Ca3Ge3Zn2 (Cmcm) by DFT-r2SCAN → plasma frequency 1.22 eV, root-mean-square Fermi velocity 3.92 ×10⁵ m/s, resistivity–mean free path product (ρλ) 151 ×10⁻¹⁶ Ω m², plasma frequency along the direction where it is lowest 0.84 eV, Drude plasma energy (maximum over directions) 1.62 eV, ρ × λ (best axis) 103 ×10⁻¹⁶ Ω m²
I2PY2 (P-3m1) by r²SCAN+rVV10 → plasma frequency 3.11 eV, root-mean-square Fermi velocity 6.40 ×10⁵ m/s, resistivity–mean free path product (ρλ) 32.9 ×10⁻¹⁶ Ω m², plasma frequency along the direction where it is lowest 0.60 eV, Drude plasma energy (maximum over directions) 3.79 eV, ρ × λ (best axis) 22.2 ×10⁻¹⁶ Ω m²
C4N3Zr8 (C2/m) by DFT-r2SCAN → plasma frequency 3.55 eV, root-mean-square Fermi velocity 5.17 ×10⁵ m/s, resistivity–mean free path product (ρλ) 21.9 ×10⁻¹⁶ Ω m², plasma frequency along the direction where it is lowest 3.34 eV, Drude plasma energy (maximum over directions) 3.82 eV, ρ × λ (best axis) 19.5 ×10⁻¹⁶ Ω m²
Cu3Ni2Pt (R-3m) by DFT-r2SCAN → plasma frequency 4.82 eV, root-mean-square Fermi velocity 3.95 ×10⁵ m/s, resistivity–mean free path product (ρλ) 9.93 ×10⁻¹⁶ Ω m², plasma frequency along the direction where it is lowest 4.48 eV, Drude plasma energy (maximum over directions) 4.98 eV, ρ × λ (best axis) 9.56 ×10⁻¹⁶ Ω m²
BCo2PY (I4mm) by DFT-r2SCAN → plasma frequency 4.03 eV, root-mean-square Fermi velocity 4.59 ×10⁵ m/s, resistivity–mean free path product (ρλ) 14.4 ×10⁻¹⁶ Ω m², plasma frequency along the direction where it is lowest 3.30 eV, Drude plasma energy (maximum over directions) 5.18 eV, ρ × λ (best axis) 9.37 ×10⁻¹⁶ Ω m²
AlHf2Mn2 (P4/mbm) by DFT-r2SCAN → plasma frequency 3.85 eV, root-mean-square Fermi velocity 4.02 ×10⁵ m/s, resistivity–mean free path product (ρλ) 14.5 ×10⁻¹⁶ Ω m², plasma frequency along the direction where it is lowest 3.13 eV, Drude plasma energy (maximum over directions) 4.99 eV, ρ × λ (best axis) 9.32 ×10⁻¹⁶ Ω m²
C2HfTe2Zr3 (P3m1) by DFT-r2SCAN → plasma frequency 3.32 eV, root-mean-square Fermi velocity 6.27 ×10⁵ m/s, resistivity–mean free path product (ρλ) 28.8 ×10⁻¹⁶ Ω m², plasma frequency along the direction where it is lowest 2.91 eV, Drude plasma energy (maximum over directions) 3.51 eV, ρ × λ (best axis) 25.3 ×10⁻¹⁶ Ω m²
As4Ca2Ni3Ti (P-4m2) by DFT-r2SCAN → plasma frequency 2.74 eV, root-mean-square Fermi velocity 3.57 ×10⁵ m/s, resistivity–mean free path product (ρλ) 28.5 ×10⁻¹⁶ Ω m², plasma frequency along the direction where it is lowest 0.88 eV, Drude plasma energy (maximum over directions) 3.30 eV, ρ × λ (best axis) 20.2 ×10⁻¹⁶ Ω m²
Mo13Ta3 (Amm2) by DFT-r2SCAN → plasma frequency 7.06 eV, root-mean-square Fermi velocity 8.00 ×10⁵ m/s, resistivity–mean free path product (ρλ) 8.40 ×10⁻¹⁶ Ω m², plasma frequency along the direction where it is lowest 6.86 eV, Drude plasma energy (maximum over directions) 7.22 eV, ρ × λ (best axis) 8.10 ×10⁻¹⁶ Ω m²
Mn4NiPt5 (Pmmm) by DFT-r2SCAN → plasma frequency 2.95 eV, root-mean-square Fermi velocity 3.20 ×10⁵ m/s, resistivity–mean free path product (ρλ) 21.5 ×10⁻¹⁶ Ω m², plasma frequency along the direction where it is lowest 2.65 eV, Drude plasma energy (maximum over directions) 3.39 eV, ρ × λ (best axis) 17.6 ×10⁻¹⁶ Ω m²
Hf2Ni6Pt (C2/m) by DFT-r2SCAN → plasma frequency 3.45 eV, root-mean-square Fermi velocity 2.86 ×10⁵ m/s, resistivity–mean free path product (ρλ) 12.8 ×10⁻¹⁶ Ω m², plasma frequency along the direction where it is lowest 3.22 eV, Drude plasma energy (maximum over directions) 3.72 eV, ρ × λ (best axis) 10.7 ×10⁻¹⁶ Ω m²
GaPt6Y2 (C2/m) by DFT-r2SCAN → plasma frequency 3.79 eV, root-mean-square Fermi velocity 4.58 ×10⁵ m/s, resistivity–mean free path product (ρλ) 17.0 ×10⁻¹⁶ Ω m², plasma frequency along the direction where it is lowest 3.54 eV, Drude plasma energy (maximum over directions) 4.09 eV, ρ × λ (best axis) 14.9 ×10⁻¹⁶ Ω m²
CuMnPtRh (Pmmm) by DFT-r2SCAN → plasma frequency 4.34 eV, root-mean-square Fermi velocity 3.91 ×10⁵ m/s, resistivity–mean free path product (ρλ) 11.4 ×10⁻¹⁶ Ω m², plasma frequency along the direction where it is lowest 3.79 eV, Drude plasma energy (maximum over directions) 4.84 eV, ρ × λ (best axis) 9.13 ×10⁻¹⁶ Ω m²
In4Ti5Zn (P4/mmm) by DFT-r2SCAN → plasma frequency 3.49 eV, root-mean-square Fermi velocity 4.15 ×10⁵ m/s, resistivity–mean free path product (ρλ) 17.8 ×10⁻¹⁶ Ω m², plasma frequency along the direction where it is lowest 1.61 eV, Drude plasma energy (maximum over directions) 4.12 eV, ρ × λ (best axis) 12.7 ×10⁻¹⁶ Ω m²
Ca3GaIn (Cmcm) by DFT-r2SCAN → plasma frequency 4.41 eV, root-mean-square Fermi velocity 7.32 ×10⁵ m/s, resistivity–mean free path product (ρλ) 20.0 ×10⁻¹⁶ Ω m², plasma frequency along the direction where it is lowest 3.79 eV, Drude plasma energy (maximum over directions) 4.70 eV, ρ × λ (best axis) 18.4 ×10⁻¹⁶ Ω m²
B4Mn5Sc2 (Fmmm) by DFT-r2SCAN → plasma frequency 2.61 eV, root-mean-square Fermi velocity 2.81 ×10⁵ m/s, resistivity–mean free path product (ρλ) 22.4 ×10⁻¹⁶ Ω m², plasma frequency along the direction where it is lowest 2.42 eV, Drude plasma energy (maximum over directions) 2.73 eV, ρ × λ (best axis) 17.7 ×10⁻¹⁶ Ω m²
IrNi2Ta (P4/mmm) by DFT-r2SCAN → plasma frequency 2.78 eV, root-mean-square Fermi velocity 4.44 ×10⁵ m/s, resistivity–mean free path product (ρλ) 32.6 ×10⁻¹⁶ Ω m², plasma frequency along the direction where it is lowest 2.75 eV, Drude plasma energy (maximum over directions) 2.79 eV, ρ × λ (best axis) 31.7 ×10⁻¹⁶ Ω m²
BIn2Mg2Rh4 (I4/mmm) by DFT-r2SCAN → plasma frequency 5.17 eV, root-mean-square Fermi velocity 7.75 ×10⁵ m/s, resistivity–mean free path product (ρλ) 14.8 ×10⁻¹⁶ Ω m², plasma frequency along the direction where it is lowest 4.42 eV, Drude plasma energy (maximum over directions) 6.43 eV, ρ × λ (best axis) 10.1 ×10⁻¹⁶ Ω m²
ScAu8Zn2 (C2/m) by DFT-r2SCAN → plasma frequency 4.72 eV, root-mean-square Fermi velocity 8.13 ×10⁵ m/s, resistivity–mean free path product (ρλ) 18.9 ×10⁻¹⁶ Ω m², plasma frequency along the direction where it is lowest 4.29 eV, Drude plasma energy (maximum over directions) 4.93 eV, ρ × λ (best axis) 17.5 ×10⁻¹⁶ Ω m²
As4La3Rh4 (Immm) by DFT-r2SCAN → plasma frequency 2.24 eV, root-mean-square Fermi velocity 3.29 ×10⁵ m/s, resistivity–mean free path product (ρλ) 35.7 ×10⁻¹⁶ Ω m², plasma frequency along the direction where it is lowest 2.16 eV, Drude plasma energy (maximum over directions) 2.37 eV, ρ × λ (best axis) 30.0 ×10⁻¹⁶ Ω m²
AgCa5Mg4 (P4/mmm) by DFT-r2SCAN → plasma frequency 5.23 eV, root-mean-square Fermi velocity 6.37 ×10⁵ m/s, resistivity–mean free path product (ρλ) 12.5 ×10⁻¹⁶ Ω m², plasma frequency along the direction where it is lowest 4.98 eV, Drude plasma energy (maximum over directions) 5.35 eV, ρ × λ (best axis) 11.8 ×10⁻¹⁶ Ω m²
MoPtSi (Pnma) by DFT-r2SCAN → plasma frequency 2.77 eV, root-mean-square Fermi velocity 3.24 ×10⁵ m/s, resistivity–mean free path product (ρλ) 21.8 ×10⁻¹⁶ Ω m², plasma frequency along the direction where it is lowest 2.44 eV, Drude plasma energy (maximum over directions) 3.17 eV, ρ × λ (best axis) 16.3 ×10⁻¹⁶ Ω m²
La2Ir3Al5 (Ibam) by DFT-r2SCAN → plasma frequency 2.39 eV, root-mean-square Fermi velocity 2.78 ×10⁵ m/s, resistivity–mean free path product (ρλ) 26.2 ×10⁻¹⁶ Ω m², plasma frequency along the direction where it is lowest 2.08 eV, Drude plasma energy (maximum over directions) 2.63 eV, ρ × λ (best axis) 21.9 ×10⁻¹⁶ Ω m²
Ba2InO4 (I4/mmm) by DFT-r2SCAN → plasma frequency 1.55 eV, root-mean-square Fermi velocity 2.11 ×10⁵ m/s, resistivity–mean free path product (ρλ) 48.7 ×10⁻¹⁶ Ω m², plasma frequency along the direction where it is lowest 0.89 eV, Drude plasma energy (maximum over directions) 1.80 eV, ρ × λ (best axis) 39.6 ×10⁻¹⁶ Ω m²